Calculated properties

Cu2InGaTe4 (space group I-4), start: r²SCAN, carriers: electrons; G₀W₀@r²SCAN, with spin-orbit coupling where it matters, averaged at 300 K, over all directions; mean G₀W₀ electron effective mass: 0.07 m_e